{"compound": "La2MnFeO6", "space_group": "R-3, rhombohedral", "method": "PBE+U", "remark": "not the ground state", "density of states within about 0.2 eV of the Fermi level [states/eV per atom]": 0.213, "spin polarisation near the Fermi level [%]": -100, "largest spin moment on one atom [μB]": 4.041}
{"compound": "ScHS2", "space_group": "Cmc21, orthorhombic", "system": "+1.5% (010) biaxial strain", "method": "PBE+D3(BJ)", "longest distance from S to its first shell of neighbours [Å]": 2.607, "strain normal to the (010) plane [%]": -1.933}
{"compound": "LaSb2As3", "space_group": "P-6m2, hexagonal", "system": "+1.5% (10-10) biaxial strain", "method": "LDA", "remark": "doubtful", "density of states within about 0.2 eV of the Fermi level [states/eV per atom]": 0.344}
{"compound": "InBN2", "space_group": "P3m1", "method": "revPBE", "hole mass (harmonic mean over directions) [m_e]": 0.330}
{"compound": "MoSSe", "system": "atomically thin sheet", "method": "GGA-PBEsol", "remark": "doubtful", "ionization energy [eV]": 6.02}
{"compound": "PbBi2Te4", "space_group": "I-4m2, tetragonal", "system": "at p = 3 GPa", "method": "GGA-PBEsol", "volume [Å³/atom]": 32.8}
{"compound": "CsHgSbSe3", "space_group": "Cmc21, orthorhombic", "system": "+1% (100) biaxial strain", "method": "LDA", "longest distance from Cs to its first shell of neighbours [Å]": 3.790, "strain normal to the (100) plane [%]": -0.601}
{"compound": "ZrPtS4", "space_group": "P2/m, monoclinic", "method": "PBE+D3(BJ)", "mean electron mass [m_e]": 0.43}
{"compound": "α-quartz SiO2", "space_group": "P3221", "system": "-1.5% biaxial strain in the (11-20) plane", "method": "PET-MAD-S 1.6 (machine-learned potential)", "energy relative to the unstrained cell [meV/atom]": 1.812, "mean in-plane stress, positive in tension [GPa]": -1.536}
{"compound": "BaSr2Ti3O9", "space_group": "P-3m1, trigonal", "method": "r²SCAN", "mean electron mass [m_e]": 0.61}
{"compound": "HfZr2GeO8", "space_group": "P2/m, monoclinic", "method": "RPBE", "calculated smallest direct gap [eV]": 1.929}
{"compound": "Co2CuAl", "space_group": "P4/mmm", "method": "GGA-PBE", "net moment [μB/atom]": 0.32}
{"compound": "GaB3N2As2", "space_group": "P3m1, trigonal", "method": "PET-OMAD-S (machine-learned potential)", "remark": "without LO-TO splitting", "top optical phonon [cm-1]": 916}
{"compound": "Y4ZrNi25", "space_group": "Cmmm, orthorhombic", "method": "GGA-PBE", "largest spin moment on one atom [μB]": 0.410}
{"compound": "TaTeSe", "system": "sheet, +2.4% uniaxial strain in its plane, at right angles to a shortest lattice vector", "method": "r2SCAN+rVV10", "work function [eV]": 5.21}
{"compound": "LiInSeTe", "space_group": "I212121", "system": "+1.5% biaxial strain in the (001) plane", "method": "MACE-MPA-0 (machine-learned potential)", "volume [Å³/atom]": 30.5}